Simulation summary

| Crystal | Case | Method | Remark | Thermodynamically stable charge state with EF at the 4H-SiC valence band maximum [e] | Stable defect charge in the n-type limit (EF = E_CBM) of 4H-SiC [e] |
|---|---|---|---|---|---|
| C_Si near the nitrided SiO2/4H-SiC(11-20) interface | 2.3 Å into the 4H-SiC from interface 1 | TASK | one site in one model; shallow levels aren't counted | 0.00 | -1 |